First-principles data

r2SCAN with hybrid band edges predicts that 4H-SiC covered by Zr0.8Ta0.2O2.1 (remark: a learned potential made the glass) has a valence band discontinuity (barrier for holes) of 2.158 eV.

r2SCAN with HSE06 band edges gives a crystalline Ru3Pt/ZrO2 stack (remark: a learned potential made the glass; doubtful) a Schottky barrier height for holes of 3.175 eV.

r2SCAN with HSE06 band edges gives a crystalline Mo3Ru/ZrO2 stack, with 7 interfacial O atoms per nm² (remark: a learned potential made the glass; doubtful) a Schottky barrier height for holes of 3.349 eV.

r2SCAN with HSE06 band edges gives a V3Tl/ZrO2 stack (remark: a learned potential made the glass; doubtful) a Schottky barrier height for holes of 3.779 eV.

r2SCAN with hybrid band edges predicts that GaN covered by Ga0.6Sr0.4O1.3 (remark: a learned potential made the glass) has a valence band discontinuity (barrier for holes) of 1.033 eV.

r2SCAN with hybrid band edges gives 4H-SiC covered by Si0.6Zr0.4O1.22N0.52 (remark: a learned potential made the glass) a valence band discontinuity (barrier for holes) of 1.318 eV.

r2SCAN with HSE06 band edges gives crystalline PtW on amorphous ZrO2 (remark: a learned potential made the glass; doubtful) a Schottky barrier height for holes of 3.487 eV.

r2SCAN with HSE06 band edges predicts that Mn3Mo on amorphous HfO2 (remark: a learned potential made the glass; doubtful) has a Schottky barrier height for holes of 3.865 eV.